Formula; Symmetry; Functional; Formation enthalpy [eV atom⁻¹]; lab value
K2MnO4; #62; r2SCAN+U; -1.69; formation enthalpy = -1180 kJ/mol (orthorhombic)